DFT results

crystal & symmetry & method & Coulomb pseudopotential μ* for a phonon energy of 25 meV \\
\hline
Y2C electride & R-3m & a calculation of the electrons' pair interaction (RPA screening on LDA's bands, with Morel-Anderson retardation) & 0.19 \\